DFT results

When the point defect Li_{Hf} in monoclinic HfO2 in P2_1/c (total magnetic moment 1 μB for q = 0 and 0 μB for q = -1) is calculated with HSE06 (remark: such values missed their lab check), the effective phonon frequency ħΩ for charge state 0 in the 0/-1 configuration coordinate diagram is 29 meV, the lattice relaxation energy in charge state -1, starting from the relaxed structure of charge state 0 is 1.61 eV, the Huang-Rhys parameter for charge state -1, from the relaxed geometry of charge state 0 is 48, the effective phonon frequency ħΩ for charge state -1 in the 0/-1 configuration coordinate diagram is 30 meV and the 0 K emission peak width (FWHM) for capture of a CBM electron by the 0 charge state is 0.58 eV.